DFT results

HISS run on Au2HgGeTeSSe2 (space group No. 1) (remark: doubtful: it relaxed to a cell whose proportions differ from the given one's by over 8%) finished: mean electron effective mass = 0.32 electron masses
r²SCAN run on RbSnInF6 (space group No. 1) (remark: doubtful) finished: mean electron effective mass = 1.04 electron masses
r2SCAN+D3(BJ) run on GaAl3AsP2Sb (space group No. 8) finished: mean electron effective mass = 0.22 electron masses
r²SCAN run on YRhH6 (space group No. 166) finished: mean electron effective mass = 0.54 electron masses
LDA run on Cd5MgS4Se2 (space group No. 25) finished: mean electron effective mass = 0.11 electron masses
GGA-PBEsol run on ZnAt2 (space group I-42d) finished: mean electron effective mass = 0.16 electron masses
TASK run on NaLi3TiS4 (space group P-43m) finished: mean electron effective mass = 2.65 electron masses
r2SCAN+rVV10 run on Mg5NiO6 (space group No. 12) (remark: doubtful) finished: mean electron effective mass = 4.66 electron masses
LDA (VWN) run on MgTiRhGa (space group F-43m) finished: mean electron effective mass = 1.56 electron masses
r²SCAN run on PbHg2MgTe2S2 (space group No. 5) finished: mean electron effective mass = 0.34 electron masses
WC run on LaLuS2F2 (space group C2/m) finished: mean electron effective mass = 0.45 electron masses
r²SCAN run on SrPbSSe (space group No. 160) finished: mean electron effective mass = 0.26 electron masses
r²SCAN run on Ca2SrI6 (space group No. 189) finished: mean electron effective mass = 0.60 electron masses
GGA-PBEsol run on Mg4ZnCdSe6 (space group No. 1) finished: mean electron effective mass = 0.16 electron masses
TASK run on InAl4Sb4As (space group No. 160) finished: mean electron effective mass = 0.16 electron masses
r2SCAN+D3(BJ) run on Sr2Ca2Mg2Sb3As (space group No. 8) finished: mean electron effective mass = 0.30 electron masses